Simulation summary

Ge in P43212, (100) surface, ending in Ge over Ge, Ge and Ge, from the bulk band edges; DFT-r2SCAN; electron affinity 4.15 eV; vs observed: Ge (diamond, Fd-3m): electron affinity = 4.13 eV (298 K)
Ca2(Se2O5)(SeO3) in P-1, magnesium substituting for calcium (MgCa), 2i site at (0.21, 0.34, 0.04), under the growth conditions most favorable for the defect; r2SCAN with HSE06 band edges (remark: further charges may be stable); formation energy with Fermi level at valence band top (charge 0) 0.49 eV
LaPrMgPb in F-43m, neutral praseodymium vacancy (VPr), under praseodymium-rich conditions; DFT-r2SCAN; formation energy 1.17 eV
RbSb2(PO4)(SO4)2 in P-1, (011) face, Rb termination above O; DFT-r2SCAN; surface energy 0.18 J/m2
Ti2Mo2C3 in C2/m, (100) face, half a layer of C termination above TiMo; DFT-r2SCAN; tensile surface stress averaged over directions 0.2 N/m
M-TbTaO4, cobalt substituting for tantalum (CoTa); r2SCAN with HSE06 band edges; emission width at 300 K (electron capture at charge -1) 0.62 eV
ThOSe in P4/nmm, oxygen self-interstitial (O(i)); r2SCAN with HSE06 band edges (remark: further charges may be stable); zero phonon line (hole capture at charge -2) 1.24 eV; relaxation energy (hole capture at charge -2) 0.47 eV; mean phonon energy (hole capture at charge -2) 29 meV; lower bound on the Huang Rhys factor (hole capture at charge -2) 16.0; classical barrier to nonradiative capture (hole capture at charge -2) 0.31 eV; emission peak if radiative (hole capture at charge -2) 0.76 eV
zinc-blende SiGe in F-43m, arsenic substituting for silicon next to arsenic substituting for silicon (AsSi–AsSi), alloy in an ordered configuration; DFT-HSE06 (remark: As_Si–As_Si can rearrange into a lower defect); net spin moment (charge +1) 1 μB